Simulation summary

Crystal  Space group  System  Functional  Result
Ba2La2Ti4H3O9  P63/mmc  -  r²SCAN  largest atomic magnetic moment 0.46 μ_B; saturation magnetization 0.05 T; absolute value of the spin polarization at E_F 76 %
Co4Zn  I4/m  -  r²SCAN  crystal density 8.89 g cm⁻³; E_coh per atom 4.04 eV/atom; D(E_F) 0.617 per eV per atom
TlBiTe2  R-3m  (0001) facet  r²SCAN  surface energy per unit area 0.2 J/m2
Fe2W2O9  Cmc2_1  -  HSE06  calculated energy gap 3.3 eV